Simulation summary

[r2SCAN+rVV10] Ti2VSiP5 (P212121): density = 4.44 g/cm³, energy above competing phases = 62 meV/atom, cohesive energy = 4.94 eV/atom, states at Fermi level = 0.18 per eV per atom
[DFT-r2SCAN] Zr2Mo2Si (C2/m): density = 7.52 g/cm³, energy above competing phases = 146 meV/atom, cohesive energy = 5.84 eV/atom, states at Fermi level = 0.73 per eV per atom
[DFT-r2SCAN] orthorhombic Sn₂ZnCa (#36): density = 5.33 g/cm³, energy above competing phases = 93 meV/atom, cohesive energy = 2.87 eV/atom, states at Fermi level = 0.25 per eV per atom
[DFT-r2SCAN] trigonal CrFeMnLaN₄ (#144): density = 5.84 g/cm³, energy above competing phases = 107 meV/atom, cohesive energy = 5.07 eV/atom, states at Fermi level = 0.15 per eV per atom
[DFT-r2SCAN] YCuMgO3 (P21/c): density = 4.55 g/cm³, cohesive energy = 5.69 eV/atom
[DFT-r2SCAN] Ga7B3 (P-3): density = 5.79 g/cm³, energy above competing phases = 162 meV/atom, cohesive energy = 3.68 eV/atom, states at Fermi level = 0.24 per eV per atom
[r2SCAN+rVV10] Co2Al2S5 (R3m): density = 3.49 g/cm³, energy above competing phases = 25 meV/atom, cohesive energy = 4.56 eV/atom
[r2SCAN+rVV10] Ag4MnO3S (P1): density = 6.94 g/cm³, energy above competing phases = 96 meV/atom, cohesive energy = 3.95 eV/atom, states at Fermi level = 0.13 per eV per atom
[r2SCAN+D4] tetradymite-type Sb₂Te₂Se: density = 6.13 g/cm³, energy above competing phases = -12 meV/atom
[DFT-r2SCAN] orthorhombic ZnO (#65): density = 6.37 g/cm³, energy above competing phases = 150 meV/atom, cohesive energy = 3.64 eV/atom; vs experimental value: ZnO (P63mc): cohesive energy = 728.18 kJ/mol (standard enthalpy of atomisation at 298 K); ZnO (hexagonal, P63mc): density = 5.7 g/cm³ (293 K)
[r2SCAN+U] orthorhombic TaMnBaO₅ (#62): density = 6.76 g/cm³, energy above competing phases = 77 meV/atom
[r2SCAN+U] monoclinic V₂GaO₄ (#15): density = 5.27 g/cm³, energy above competing phases = 20 meV/atom
[DFT-r2SCAN] P2ON2F2 (Fdd2): density = 2.40 g/cm³, energy above competing phases = 24 meV/atom, cohesive energy = 4.62 eV/atom
[DFT-r2SCAN] hexagonal K₂O (#189): density = 2.68 g/cm³, energy above competing phases = 44 meV/atom, cohesive energy = 2.64 eV/atom; vs experimental value: K2O (Fm-3m): cohesive energy = 791 kJ/mol (atomization energy of the solid, per formula unit); K2O (cubic, Fm-3m): density = 2.32 g/cm³ (298 K)
[DFT-r2SCAN] orthorhombic Ga₂InLaO₆ (#60): density = 6.16 g/cm³, energy above competing phases = 31 meV/atom, cohesive energy = 5.36 eV/atom
[DFT-r2SCAN] SrZr2O5 (Cmmm): density = 5.17 g/cm³, cohesive energy = 6.96 eV/atom